HSE06 gives interstitial H near the interface of monoclinic HfO2(001) on amorphous SiO2 (6.3 Å into the amorphous SiO2 from interface 1, bonded to 1 O at charge +1, bonded to 1 Si at charge -1) (remark: one site in one model; a metastable level; its depth differs with its charge; this method missed its lab check) a (0/-1) charge transition level above the VBM of monoclinic HfO₂ of 3.30 eV, an E_CBM(monoclinic HfO₂) − ε(0/-1) of 2.38 eV, a thermodynamic charge-state transition energy (0/-1) measured from the valence band top of amorphous SiO₂ of 3.86 eV and a separation between the amorphous SiO₂ conduction-band edge and the 0/-1 trap level, EC − Et of 3.61 eV.